NbCoBe (space group No. 74) was studied in PBEsol, where its bulk elastic modulus equals 210 GPa.
a (110)-oriented Ni$_{2}$TiSi surface (space group No. 225) (sites: 1) was studied in RPA, on RPBE's structures, where its RPA adsorption energy of OH equals -1.77 eV, its RPA adsorption energy of H$_{2}$O equals -0.98 eV and its ΔΔE_ads(OH − H$_{2}$O) at the RPA level equals -0.79 eV.
a (11$\bar{1}$)-oriented BiNi$_{2}$SbO$_{6}$ surface (space group No. 2) was studied in r2SCAN+U+rVV10, where its γ$_{surf}$ equals 1.40 J m⁻².
The (001) surface of NiFe2O4 (space group P4122) was studied in r2SCAN, where its CH$_{4}$ adsorption energy ΔE$_{ads}$ in the molecular state from r2SCAN equals -0.14 eV.
a (10$\bar{1}$2)-oriented TbCrTeO$_{6}$ surface (space group No. 163) was studied in r2SCAN+U, where its γ$_{surf}$ equals 1.33 J m⁻².
Within HSE06, double perovskite NaLa$_{2}$TaO$_{6}$ is found to have a calculated minimum direct band gap of 5.86 eV.
Within r2SCAN, MnGa2 (space group P4/mmm) is found to have a magnetic moment of 0.00 Bohr magnetons per atom.
Within r2SCAN, a (110)-oriented Sc$_{3}$BO$_{6}$ surface (space group No. 36) is found to have a γ$_{surf}$ of 1.40 J m⁻².